triclinic lithium tungsten oxide Li$_{4}$WO$_{5}$ (P-1, #2) by r2SCAN -> E$_{form}$ -2.4 eV per atom
orthorhombic strontium hafnium oxide Sr$_{4}$Hf$_{3}$O$_{10}$ (Cmce, #64) by r2SCAN -> E$_{form}$ -3.6 eV per atom
hexagonal platinum chromium oxide Pt$_{3}$CrO$_{8}$ (P6$_{3}$mc, #186) by r2SCAN -> E$_{form}$ -0.9 eV per atom
triclinic strontium tantalum oxide Sr$_{6}$Ta$_{2}$O$_{11}$ (P1, #1) by r2SCAN -> E$_{form}$ -3.2 eV per atom
hexagonal strontium copper zinc phosphide Sr$_{2}$CuZn$_{2}$P$_{3}$ (P6$_{3}$/mmc, #194) by r2SCAN -> E$_{form}$ -0.9 eV per atom
tetragonal barium gold fluoride BaAu$_{2}$F$_{8}$ (I-4, #82) by r2SCAN -> E$_{form}$ -2.1 eV per atom